Computed values

Crystal & Symmetry & Case & Method & Remark & Result \\
\hline
one selenium atom on free-standing monolayer hexagonal BN with a Stone–Wales defect & - & the relaxed defect's two sides differ, and one is called the upper, where it lands from below & HSE06-D3(BJ) on r2SCAN+rVV10 geometries & bonds of the sheet break open; the atom heals the defect & calculated zone-center energy gap in a periodic sheet of 72 atoms 3.95 eV \\
InAl3As4 & P-43m & P on In's site, an ordered alloy & r2SCAN with HSE06 band edges & - & highest stable charge state 2 e; lowest stable net charge -1 e \\
PdCl$_{2}$(s) & Pnnm & etch reaction PdCl2(s) + 2 H2O(g) → Pd(OH)2(g) + 2 HCl(g) & rev-vdW-DF2//r2SCAN+rVV10 & only r2SCAN+rVV10 has a lab check's verdict & ΔE$_{overall}$ per atom removed 4.34 eV \\
pristine (1$\bar{1}$02) facet of α-phase Al$_{2}$O$_{3}$ & - & C atom (bonded to 3 H and C) of intact adsorbed EtOH, coverage 0.82 per nm² & r2SCAN+rVV10 & - & min. C-H bond distance 1.09 Å; d$_{max}$(C–H) 1.10 Å; interatomic distance between bonded C atoms 1.51 Å; height above the topmost non-hydrogen atom of the adsorbate-free surface 2.3 Å \\
amorphous 2:1:3 indium-gallium-zinc oxide & - & O atom (bonded to 3 In at 2.08 to 2.13 Å), defect-free, quenched sample 5 & r2SCAN with semicore states & such values missed their lab check; a learned potential made the glass & ¹⁷O NMR quadrupolar coupling parameter C_Q 5.81 MHz \\
amorphous Ga-Zn oxide (Ga:Zn = 2:1) & - & O atom (bonded to 2 Ga and 1 Zn; to 3 Ga and 1 Zn without the defect; 2.90 Å from the defect) at an O vacancy (charge +2; the missing O was bonded to 3 Ga; nearest metals Ga at 2.7 Å, Ga at 2.7 Å, Ga at 3.3 Å, Zn at 3.3 Å and Ga at 3.3 Å) & r2SCAN meta-GGA & not checked against measurements; a learned potential made the glass; without the cell's charged background, about 0.2 eV higher per unit of positive charge; with the core hole its sign may differ & initial-state contribution to the O 1s binding energy shift from the average over O atoms in the defect-free film 0.12 eV; initial-state chemical shift of the O 1s XPS binding energy from the same atom's defect-free value 0.10 eV \\
O_i near the interfaces of HfO$_{2}$ with a SiO$_{2}$ interlayer on Si(110) & - & 4.1 Å into the amorphous HfO2 from interface 3, the second interface of SiO2 with HfO2, bonded to 2 Hf + 1 O at charge 0, bonded to 3 Hf at charge -2 & TASK & one site in one model; shallow levels aren't counted; the defect moves or rebonds away from this site; its depth differs with its charge & most stable charge state over the full Si bandgap -2 e \\
alpha-cristobalite SiO$_{2}$ (101) surface carrying 4.9 × 10¹⁴ single silanols/cm² & - & band of the symmetric Al-C stretch of CH3 bonded to Al (the lower in wavenumber of 2 such; one mode per cell) at the reacting site after the step O-SiMe3* + Al2Me6 → O-Al2Me5* + SiMe4 (earlier: SiMe3(NMe2) binds at O-H and loses NMe2 as HNMe2), 1.6 nm² cell & DFT (PBEsol) & not checked against measurements; the product may have lower forms; less sure, as it couples to atoms that were held & surface-normal component of the infrared intensity per cell 1.3 km/mol \\
surface step Zr(CH$_{3}$CH(CH$_{2}$)CH$_{3}$)F$_{3}$* → ZrF$_{3}$* + CH$_{3}$CH(CH$_{2}$)CH$_{3}$* on ZrAl$_{3}$(110) (D023 structure, Al-terminated) & - & - & harmonic transition-state theory on rev-vdW-DF2 & this method missed its lab check on barriers & lg(k$_{fwd}$/s⁻¹) at 200 °C 0.4; lg(k$_{fwd}$/s⁻¹) at 300 °C 2.6; lg(k$_{fwd}$/s⁻¹) at 400 °C 4.2; common logarithm of the rate constant of the back reaction in s⁻¹ per site, at 300 °C and unit coverages 5.6 \\
Mo$_{3}$Si & Pm$\bar{3}$n, #223 & V_Mo–N complex, N next to 1 Si and 3 Mo & PBEsol on rescaled r2SCAN geometries & not checked against measurements & binding energy of interstitial nitrogen to the vacancy excluding ZPE (positive for attraction) 1.81 eV; N–vacancy binding energy (relative to interstitial N, positive for attraction, with r2SCAN ZPE correction) 1.84 eV \\
RhSi & Pnma, #62 & Os dopant on a Rh site ($\mathrm{Os_{Rh}}$), rich limits set by the pure elements or spontaneous vacancies, ignoring other compounds & PBEsol on r2SCAN geometries & not checked against measurements & dissolution energy of Os from bulk Os (Rh-rich) 1.06 eV; dissolution energy of Os from bulk Os (Si-rich) -0.72 eV \\
the gas-phase oxidative addition Ir(EtCp)(CO) + H2O → IrH(EtCp)(OH)(CO) & - & - & transition-state theory with Eckart tunneling on ωB97M-V//ωB97X-D3(BJ) & this method missed its lab check on rates; needs a change of spin, so may be far slower; another path, which needs no crossing of spins, may set the rate; overstated, as the saddle lies below the reactants; may be far slower at low pressure; strong spin-orbit coupling is left out & log10 k$_{HPL}$ (singlet pathway, T = 100 °C, k in cm³/molecule/s) -11.3; log10 k$_{HPL}$ (singlet pathway, T = 200 °C, k in cm³/molecule/s) -12.0; log10 k$_{HPL}$ (singlet pathway, T = 300 °C, k in cm³/molecule/s) -12.4; log10 k$_{HPL}$ (singlet pathway, T = 400 °C, k in cm³/molecule/s) -12.6 \\
Si(110), with one H on each top Si atom & - & etch step H2O2(g) → H2O (near the surface, with no covalent bond to it) + O (on the site's own Si and its neighbour H), with the surface's Si-H parted (the first reaction of H2O2 near the Si-Si back bond of (*Si)(*SiH)2SiH), 1.25 nm² cell & r2SCAN+rVV10 & this method missed its lab check on barriers; another bond may react more easily & activation energy from the adsorbed state 0.80 eV; saddle-point energy relative to the separated-reactant asymptote 0.58 eV; reverse activation energy 5.06 eV; overall energy barrier (largest rise from any state to a later one) 0.80 eV \\
4H-SiC (P63mc) with Bi on 0.781% of the C sites (3.8×10²⁰ cm⁻³) & - & periodic array of neutral dopants, site beside 4 Si (hexagonal), at the undoped r2SCAN lattice, site symmetry 3m, no spin-orbit coupling & TASK on r2SCAN geometries & not checked against measurements; another form is close in energy, and other methods may prefer it; its carriers are neither clearly free nor bound & calculated second-lowest majority-spin in-gap impurity band, mean energy above the VBM 0.53 eV; calculated E$_{min}$ − E$_{VBM}$ of the second-lowest majority-spin impurity band in the gap 0.36 eV; calculated top of the second-lowest majority-spin impurity band in the gap above the valence band edge 0.65 eV; fractional occupancy of the second-lowest impurity band in the band gap, majority spin 100 %; share on Bi of the second-lowest majority-spin impurity band in the gap 27 %; proportion of the second-lowest in-gap impurity band localised on the neighbours of Bi (majority spin) 12 % \\
bare bixbyite In2O3(111) & - & F atom (in FXe; bonded to Xe) of reacted XeF2 (split into FXe (on O) and F (on In)), coverage 0.56 per nm² & HSE06 ΔSCF on r2SCAN+rVV10 geometries & its lab check passed, but had no case like this; other products may be lower; less sure, as electrons probably drifted into a level that the hole pulls down; a charge-transfer final state, so the main line may lie higher & binding energy E$_{b}$ of the fluorine 1s level with respect to the vacuum level of the surface without adsorbates (calibrated to one measured line) 688.69 eV \\
amorphous Si$_{3}$N$_{4}$ terminated with 4.3 F atoms and 4.3 NH groups per nm² & - & etch step (*N)3SiF + H(g) → (*N)2SiF• + *NH (H• breaking the Si-N back bond, from the N side), at a site with one Si that starts bonded to F at 1.58, N at 1.73, N at 1.77 and N at 1.80 Å, whose 1.73 Å bond breaks, 1.16 nm² cell & r2SCAN+rVV10 & its edge-sharing tetrahedra may be unusually reactive; one patch of a glass that a learned potential made; one site of one small amorphous model; other bonds change too; the surface is metastable, as it has a lower form & new N-H bond length in the product 1.02 Å \\
normal spinel MgAl$_{2}$O$_{4}$ & - & Se dopant on an O site ($\mathrm{Se_{O}}$) & r2SCAN with HSE06 band edges & - & zero-phonon line for electron capture in charge state +1 4.89 eV; lattice relaxation energy for electron capture by the +1 charge state 1.20 eV; ⟨ħω⟩ (e⁻ capture, initial q = +1) 74 meV; lower-bound Huang-Rhys factor for capture of an electron by the defect with charge +1 16.2; classical nonradiative multiphonon (NMP) barrier for electron capture in charge state +1 2.81 eV; emission FWHM at room temperature for electron capture in charge state +1 0.75 eV \\
amorphous In-Ga-O with In:Ga = 1:2 & - & O atom (bonded to 1 In and 2 Ga; 3.86 Å from the defect) at interstitial H (charge -1; as a hydroxyl; nearest metals Ga at 2.5 Å, Ga at 2.6 Å, In at 2.9 Å, In at 3.1 Å and Ga at 3.3 Å) & r2SCAN meta-GGA & not checked against measurements; a learned potential made the glass; it may ionize in a larger cell; metals trap two of the electrons, and in HSE06 such forms are almost never as stable as charge +1; without the cell's charged background, about 0.2 eV higher per unit of positive charge; with the core hole its sign may differ & initial-state contribution to the O 1s binding energy shift from the average over O atoms in the defect-free film 0.42 eV; initial-state chemical shift of the O 1s XPS binding energy from the same atom's defect-free value 0.31 eV \\
N_O near the a-HfO$_{2}$/a-SiO$_{2}$ interface & - & 0.7 Å into the amorphous HfO2 from interface 1, at a site bonded to 1 Hf + 1 Si & TASK & one site in one model; the glass itself may hold the carrier; the same calculation in HSE06 missed its lab check & thermodynamic charge-state transition energy (+1/-1) measured from the valence band top of amorphous HfO$_{2}$ 0.89 eV \\
TaNI$_{3}$(ads) → TaNI$_{2}$(ads) + I(ads) on ε-TaN(10$\bar{1}$1) (N termination) & - & - & rev-vdW-DF2 & this method puts whole depositions too far uphill & reaction energy for separately adsorbed reactants and products -0.57 eV \\
Ir(111)-(2×2)-O (θ = 1/4, fcc sites) & - & C atom (bonded to H and 2 C, and to Ir of the surface) of intact adsorbed (1,3-cyclohexadiene)(methylcyclopentadienyl)iridium, coverage 0.98 per nm² & r2SCAN+rVV10 & partly dissociated, with a bond stretched by over 18%; a bond of the surface opens & d(C–H) 1.09 Å; smallest bonded C–C distance 1.46 Å; largest bond length d(C–C) 1.55 Å; C(adsorbate)-Ir(surface) bond distance 2.15 Å; height above the topmost non-hydrogen atom of the adsorbate-free surface 1.0 Å \\
gas-phase abstraction Ru(acac)2(CO)2 + CH3 → Ru(CH3C(O)CHC(CH2)O)(acac)(CO)2 + CH4 & - & acac: acetylacetonate & PW6B95-D3(BJ)//ωB97X-D3(BJ) & the same calculation in ωB97M-V missed its lab check on transition metals' reaction enthalpies & 298 K reaction enthalpy -51.1 kJ mol⁻¹ \\
bare Ni(111) & - & ordered monolayer of the thiol C11H24OS (R-SH → RS* + ½ H2, R = 11-hydroxyundecyl) & rev-vdW-DF2 & not checked against measurements; a small difference, which magnifies errors & ΔE per added molecule (3.85 → 4.81 molecules/nm², ΔE < 0 favorable) -2.5 eV; ΔE per added molecule (4.81 → 5.50 molecules/nm², ΔE < 0 favorable) -2.7 eV \\
thermal Mo(C$_{6}$H$_{6}$)$_{2}$/H$_{2}$/NH$_{3}$ ALD of Mo$_{2}$N on β-Mo$_{2}$N(001) with Mo/N termination & - & doses: 10 Pa for 2 s then 100 Pa for 10 s then 100 Pa for 10 s, with 5 s purges & a mean-field microkinetic model on optB88-vdW//rev-vdW-DF2 (worse than guessing on published processes) & this model missed its lab check; the model lacks some of a nitride's states, so a lack of growth may be false; the model has no sink for the precursor's carbon, so any that stays limits growth; saturation is unsure, as dense layers rebuild the surface; no growth of Mo2N, with solid C favoured; that may be false, as this functional puts deposition too far uphill; not yet steady & net Mo gain per ALD cycle at a substrate temperature of 300 °C 0.017 atoms/nm²; net N gain per ALD cycle at a substrate temperature of 300 °C 0.017 atoms/nm² \\